Computed values

* tantalum niobium antimonide (TaNb12Sb3) (space group No. 47), neutral niobium vacancy defect (Vac_Nb) (site 1 of 5), supercell of 32 atoms: r2SCAN near-Fermi-level density of states (DOS, window half-width ≈ 0.4 eV) 0.797 states/eV per atom
* HfW2RuO8 (space group Cmm2), Cl substituting for O (site 1 of 4), 1 in 16: HSE06 near-Fermi-level density of states (DOS, window half-width ≈ 0.4 eV) 0.211 states/eV per atom
* hafnium bismuth silicide (Hf9BiSi5) (space group No. 38), mid pair: OFR2 near-Fermi-level density of states (DOS, window half-width ≈ 0.4 eV) 0.599 states/eV per atom
* Sc4Rh2Ga intermetallic (space group No. 166), zinc dopant on a gallium site (Zn_Ga), substituted fraction x = 1/4: r2SCAN+SOC near-Fermi-level density of states (DOS, window half-width ≈ 0.4 eV) 0.588 states/eV per atom
* ordered Hf0.5Ti0.5MoN (space group No. 74): PBEsol near-Fermi-level density of states (DOS, window half-width ≈ 0.4 eV) 0.497 states/eV per atom, modulus of rigidity (Hill average) 147.8 GPa, aggregate Young's modulus Y (VRH) 374.7 GPa, frequency of the highest optical mode at Γ in the computed cell 627.0 cm^-1, formation energy referenced to the P4/nmm phases of HfMoN and TiMoN 21.33 meV atom⁻¹, Poisson's ratio (Voigt–Reuss–Hill average) 0.267
* tantalum vanadium gallium carbide (TaV3Ga2C2) (space group No. 156), iron dopant on a vanadium site (Fe_V) (site 1 of 3), Fe doping level: 16.7%: PBEsol+SOC near-Fermi-level density of states (DOS, window half-width ≈ 0.4 eV) 0.551 states/eV per atom, largest on-site spin moment 1.595 μB, magnitude of the largest atomic orbital magnetic moment 0.022 μB
* Sn5Ge3Si4 (space group No. 6): HSE06 near-Fermi-level density of states (DOS, window half-width ≈ 0.4 eV) 0.045 states/eV per atom
* WMo3Ru12 (space group P-6m2), neutral Ru vacancy (next to 3 Mo, 8 Ru and 1 W), 48-atom cell: r2SCAN+D3(BJ)-ATM+SOC near-Fermi-level density of states (DOS, window half-width ≈ 0.4 eV) 0.959 states/eV per atom
* ZrSn3S5Te3 (space group P3m1), Br substituting for S (site 1 of 5), 1 in 15: HSE06+D3(BJ) near-Fermi-level density of states (DOS, window half-width ≈ 0.4 eV) 0.152 states/eV per atom
* InGa2 intermetallic (space group No. 227), mercury dopant on an indium site (Hg_In), substituted fraction x = 1/8: r2SCAN (remark: doubtful) near-Fermi-level density of states (DOS, window half-width ≈ 0.4 eV) 0.423 states/eV per atom
* NiAgAl2 (space group P4/mmm): r2SCAN+rVV10 near-Fermi-level density of states (DOS, window half-width ≈ 0.4 eV) 0.259 states/eV per atom
* NiSrSiN (space group No. 129), arsenic dopant on a nitrogen site (As_N), substituted fraction x = 1/8: HSE06 near-Fermi-level density of states (DOS, window half-width ≈ 0.4 eV) 0.258 states/eV per atom
* Ga2Al3N4P (space group I-4m2), As substituting for N (next to 4 Al), 1 in 20: PBEsol near-Fermi-level density of states (DOS, window half-width ≈ 0.4 eV) 0.039 states/eV per atom
* uranium copper phosphide (UCuP2) (space group No. 139), arsenic dopant on a phosphorus site (As_P) (4-fold site), As doping level: 12.5%: r2SCAN near-Fermi-level density of states (DOS, window half-width ≈ 0.4 eV) 0.679 states/eV per atom, near-E_F spin polarization 65.28 %, net spin magnetization integrated over the cell 8.122 μB, largest on-site spin moment 2.001 μB
* GaTi2C MAX phase, silicon dopant on a carbon site (Si_C), Si doping level: 12.5%: r2SCAN+D3(BJ) near-Fermi-level density of states (DOS, window half-width ≈ 0.4 eV) 0.392 states/eV per atom
* barium bismuth telluride (Ba8Bi5Te) (space group No. 82): SG4 near-Fermi-level density of states (DOS, window half-width ≈ 0.4 eV) 0.711 states/eV per atom
* chromium nickel telluride (CrNi3Te4) (space group No. 215), neutral nickel antisite on the chromium site (Ni_Cr), supercell of 32 atoms: r2SCAN near-Fermi-level density of states (DOS, window half-width ≈ 0.4 eV) 0.729 states/eV per atom, near-E_F spin polarization 7.12 %, net spin magnetization integrated over the cell 4.246 μB, largest on-site spin moment 2.905 μB
* ordered Hf0.5Zr0.5N (space group No. 187): optB88-vdW near-Fermi-level density of states (DOS, window half-width ≈ 0.4 eV) 0.255 states/eV per atom
* Ga4AlBN4BiSb (space group Cm): HISS near-Fermi-level density of states (DOS, window half-width ≈ 0.4 eV) 0.188 states/eV per atom
* Au3InSnBi intermetallic (space group No. 146): LDA near-Fermi-level density of states (DOS, window half-width ≈ 0.4 eV) 0.415 states/eV per atom
* strontium iridium indium silicide (Sr2Ir2InSi) (space group No. 99), neutral strontium vacancy defect (Vac_Sr) (9-fold site), supercell of 24 atoms: r2SCAN near-Fermi-level density of states (DOS, window half-width ≈ 0.4 eV) 0.367 states/eV per atom
* Nb3W3Mo intermetallic (space group No. 8), neutral tungsten vacancy defect (Vac_W) (site 1 of 3), supercell of 28 atoms: r2SCAN near-Fermi-level density of states (DOS, window half-width ≈ 0.4 eV) 0.678 states/eV per atom
* Y3NbRu4 (space group P4/mmm), neutral Ru vacancy (9-fold site), 32-atom cell: PBEsol near-Fermi-level density of states (DOS, window half-width ≈ 0.4 eV) 0.641 states/eV per atom
* Y4GeBiSe2 (space group No. 10): rev-vdW-DF2 near-Fermi-level density of states (DOS, window half-width ≈ 0.4 eV) 0.287 states/eV per atom